Simulation summary

- a free-standing (011) film of 8 cation layers cut from polar orthorhombic (Pca21) HfO2, polar axis c, with 1 NH3 taken up on each face per 37 Å² cell: LDA on r2SCAN+rVV10 geometries (remark: not checked against measurements; includes the effect of the field from its faces' net charge; it may have no barrier to the lower form; rough, as the bare film leaves this phase; only metastable) ΔE_ads per NH₃ vs. the bare slab (exothermic if negative) -0.789 eV